Calculated properties

- SnGeSe4, sheet: DFT (PBEsol) a-axis length 3.688 Å, b 6.394 Å, avg. NN distance rNN 2.590 Å, distance between the outermost atomic planes 3.121 Å, avg. distance from Se to its 3 NNs 2.631 Å
- HfTiSi₂ (hafnium titanium silicide) (Pmc2₁), (010) surface, d_slab = 15.4 Å: DFT (PBE) electronic density of states near the Fermi level (within about 0.2 eV) 0.624 states/eV per atom
- TiMo₂ intermetallic (Fmmm), (010) surface, d_slab = 4.6 Å: r2SCAN+rVV10 (remark: doubtful: it includes the strain energy of another functional's geometry) surface energy 2.89 J/m^2
- SiGe₂C (P-4m2): DFT (PBEsol) electronic density of states near the Fermi level (within about 0.4 eV) 0.096 states/eV per atom, mixing enthalpy with respect to P-4m2 Ge₃C and P-4m2 Si₃C 71.03 meV atom⁻¹
- Mo2S3Se (P21/m), sheet, 1 layer: DFT-LDA cleavage energy 0.27 J/m^2
- HfSSe (P-3m1), v_{Se}×, 24-atom supercell, elemental reference states: r2SCAN+D3(BJ) (remark: doubtful) defect formation energy 4.07 eV
- Sn₃GeS₈ (P2/m), freestanding sheet, 2L: PBE+D3(BJ) E_vac − E_VBM 6.58 eV
- Hf₂PtNiGe₂ (hafnium platinum nickel germanide) (R3m), Ga_{Ge} (4-fold site), 1 of 8 replaced: DFT (PBEsol) a-axis length 4.196 Å, lattice constant c 20.77 Å, average distance from the impurity site to the 4 nearest atoms 2.587 Å, volumetric strain based on volume per atom 0.162 %
- TiSnS₃Se (P3m1), v_{Se}×, 24-atom supercell, elemental reference states: MACE-MPA-0 (machine-learned potential) (remark: doubtful: it includes the strain energy of another functional's geometry) defect formation energy 0.96 eV
- SnGe (tin germanide) (P6₃/mmc), (10-10) surface, d_slab = 17.8 Å: DFT (PBE) vacuum work function 4.18 eV
- Al₂AsSb (P3m1), v_{Al}× (next to 3 As and 1 Sb), 36-atom supercell, elemental reference states: SevenNet-0+D3(BJ) (machine-learned potential) defect formation energy 1.74 eV
- ZrS2, neutral Zr vacancy in a sheet, under -0.75% of biaxial strain in its plane, 36-atom cell: DFT-LDA (remark: doubtful: the moment doesn't fit the electron count, so bands are partly filled on this k-mesh) calculated largest spacing between adjacent energy levels near the Fermi level 0.948 eV, calculated energy of the lowest unoccupied state relative to the highest occupied state 0.000 eV